Computed values

A Zn atom (bonded to 4 O and 1 H; to 4 O without the defect; 2.10 Å from the defect) at interstitial H (charge -1; as H on metal; nearest metals In at 1.8 Å, Zn at 2.1 Å, In at 2.8 Å, Ga at 3.1 Å and Zn at 3.3 Å) in amorphous InGaZnO4 generated with a cooling rate of 270 K/ps was studied in r²SCAN (remark: such values missed their lab check; a learned potential made the glass; usually not the lowest form at this charge; includes a lasting rearrangement of the glass; the sign means little, as η is near 1), where its ⁶⁷Zn C_Q equals -24.5 MHz and its quadrupole asymmetry parameter η equals 0.97.